First-principles data

[SOGGA] NpAl4 (Imma), (100) surface, 4.4 Å film (remark: not the ground state; doubtful: it includes the strain energy of another functional's geometry): surface energy per unit area = 1.59 J/m^2
[AM05] cubic cesium silver iron chloride, (110) surface, 7.1 Å thick film (remark: not the ground state; doubtful: it includes the strain energy of another functional's geometry): surface energy per unit area = 0.18 J/m^2
[GGA-PBEsol] NiRuY2 (No. 123), (110) surface, 11.9 Å thick film: surface energy per unit area = 1.55 J/m^2
[GGA-PBEsol] CrRh2 (P63/mmc), (0001) surface, 12.7 Å film: surface energy per unit area = 1.69 J/m^2
[SevenNet-l3i5 (machine-learned potential)] Ga2CuAuLa (No. 129), (110) surface, 6.5 Å thick film: surface energy per unit area = 0.83 J/m^2
[SOGGA] Sn2CuSr (No. 63), (001) surface, 6.8 Å thick film (remark: doubtful: it includes the strain energy of another functional's geometry): surface energy per unit area = 0.88 J/m^2
[PET-MAD-S 1.6 (machine-learned potential)] CsCl-type CdLu (No. 221), (110) surface, 10.2 Å thick film: surface energy per unit area = 1.24 J/m^2
[SevenNet-l3i5 (machine-learned potential)] SnMgGe2O6 (No. 15), (001) surface, 10.7 Å thick film: surface energy per unit area = 0.66 J/m^2
[SevenNet-0 (machine-learned potential)] Cs2NaFeCl6 double perovskite (Fm-3m), (110) surface, 14.5 Å film: surface energy per unit area = 0.18 J/m^2
[MS1] PdSc6Si2 (No. 189), (10-10) surface, 18.9 Å thick film (remark: doubtful: it includes the strain energy of another functional's geometry): surface energy per unit area = 1.22 J/m^2
[r2SCAN+SOC] Zn3Ir3Mg2 (No. 38), (010) surface, 11.8 Å thick film (remark: doubtful: it includes the strain energy of another functional's geometry): surface energy per unit area = 1.55 J/m^2
[SOGGA] AlAgAu2 (No. 123), (110) surface, 4.4 Å thick film (remark: doubtful: it includes the strain energy of another functional's geometry): surface energy per unit area = 1.20 J/m^2
[r²SCAN] AuV5 (No. 65), (100) surface, 8.7 Å thick film: surface energy per unit area = 2.53 J/m^2
[HSE] InBi3Te6 (No. 36), (010) surface, 7.6 Å thick film: surface energy per unit area = 0.10 J/m^2
[HSE] ZnAg4Mg2Ba (No. 166), (11-20) surface, 11.5 Å thick film (remark: doubtful: it includes the strain energy of another functional's geometry): surface energy per unit area = 0.65 J/m^2
[DFT-LDA] Zr3HfN2 (No. 38), (010) surface, 7.6 Å thick film (remark: doubtful: it includes the strain energy of another functional's geometry): surface energy per unit area = 2.52 J/m^2
[GGA-PBEsol] Ca3Pd2 (P4/mbm), (100) surface, 15.4 Å film: surface energy per unit area = 0.85 J/m^2
[GAM] cobalt metagermanate (No. 15), (001) surface, 7.4 Å thick film (remark: doubtful: it includes the strain energy of another functional's geometry): surface energy per unit area = 1.08 J/m^2
[MS-B86bl] Al4NiPtRu2 (No. 166), (11-20) surface, 10.5 Å thick film (remark: doubtful: it includes the strain energy of another functional's geometry): surface energy per unit area = 2.00 J/m^2
[MACE-MPA-0 (machine-learned potential)] Ca2PdCuAl4 (Amm2), (010) surface, 4.2 Å film: surface energy per unit area = 1.00 J/m^2
[SevenNet-0 (machine-learned potential)] NiAs-type aluminum phosphide, (11-20) surface, 8.9 Å thick film: surface energy per unit area = 0.68 J/m^2
[HSE12s] RhZrMg (No. 129), (100) surface, 13.0 Å thick film (remark: doubtful: it includes the strain energy of another functional's geometry): surface energy per unit area = 1.83 J/m^2
[DFT-LDA] Ti3Se (No. 63), (010) surface, 14.1 Å thick film (remark: doubtful: it includes the strain energy of another functional's geometry): surface energy per unit area = 2.24 J/m^2
[HSE] Ga5Co2La (No. 71), (100) surface, 9.9 Å thick film (remark: doubtful: it includes the strain energy of another functional's geometry): surface energy per unit area = 1.41 J/m^2
[r²SCAN] IrTiP (No. 189), (10-10) surface, 21.5 Å thick film: surface energy per unit area = 2.35 J/m^2
[r2SCAN+rVV10] Sc3AsTe (No. 11), (010) surface, 3.9 Å thick film: surface energy per unit area = 1.18 J/m^2
[r²SCAN] AlPtCoMn (No. 216), (110) surface, 6.3 Å thick film: surface energy per unit area = 2.06 J/m^2
[DFT-LDA] Al7Ti3 (No. 12), (110) surface, 11.2 Å thick film (remark: doubtful: it includes the strain energy of another functional's geometry): surface energy per unit area = 1.96 J/m^2
[PET-MAD-S 1.6 (machine-learned potential)] SnInSb (No. 160), (11-20) surface, 6.3 Å thick film: surface energy per unit area = 0.33 J/m^2
[HSE] Zn2MgSSe2 (No. 44), (010) surface, 10.0 Å thick film: surface energy per unit area = 0.45 J/m^2
[optB88-vdW] Al4NP3 (No. 160), (11-20) surface, 5.5 Å thick film (remark: doubtful: it includes the strain energy of another functional's geometry): surface energy per unit area = 0.96 J/m^2
[GGA-PBEsol] GaInAsSb (No. 17), (110) surface, 4.3 Å thick film: surface energy per unit area = 0.41 J/m^2